compound; space group; system; functional; remark; result; expt.
rock-salt SnSe; Fm-3m; -; PBEsol; doubtful: it includes the strain energy of another functional's geometry; ΔEf -0.44 eV per atom; SnSe (Pnma): formation enthalpy -88.7 kJ/mol (298.15 K)
W2AlN; P6_3/mmc; C-for-N substitution (C(N)), 1 in 8; r2SCAN; doubtful: it includes the strain energy of another functional's geometry; ΔE_sub 0.58 eV; -
HfSi2N4; Cc; O-for-N substitution (O(N)) (site 1 of 4), 1 in 16; PBE; doubtful; "net magnetic moment of the simulation cell (spin only) 0.165 μ_B; maximum atom-resolved spin moment 0.019 μ_B"; -
Mg2Zn3O5; R-3m; Cu-for-Zn substitution (Cu(Zn)) (site 1 of 2), 16.7% Cu; PBE+U+D3(BJ); -; "net magnetic moment of the simulation cell (spin only) 1 μ_B; maximum atom-resolved spin moment 0.625 μ_B"; -
BN; P-6m2; -; rev-vdW-DF2; -; ΔEf -1.35 eV per atom; BN (hexagonal, P63/mmc): formation enthalpy -60.7 kcal/mol (298 K, combustion calorimetry)
α-cristobalite GaPO4; -; -; PBEsol; -; compression modulus 17 GPa; -
WC-type NbN; P-6m2; (11-20) slab, 10.3 Å film; LDA; doubtful: it includes the strain energy of another functional's geometry; surface formation energy 3.65 J/m2; -
A15 Mo3Ga; -; Ge-for-Ga substitution (Ge(Ga)), 1 in 8; WC; doubtful: it includes the strain energy of another functional's geometry; ΔE_sub -0.05 eV; -
2H-WSSe; -; sheet, 2 layers; r2SCAN+D3(BJ); -; electron effective mass 0.33 m₀; -
SnSi2; Imm2; (010) surface, 18.6 Å film, hydrogen-capped; HSE06@PBE; -; EA 3.69 eV; -
WMoSi4; C2/m; (1 0 0) slab, 11.8 Å film; MACE-MPA-0 (machine-learned potential); -; surface formation energy 2.24 J/m2; -
MgLa6In; Cm; neutral La self-interstitial (La(i)), 24-atom cell; PBE; -; mean density of states in a window of roughly ±0.4 eV centred on EF 1.327 states/eV per atom; -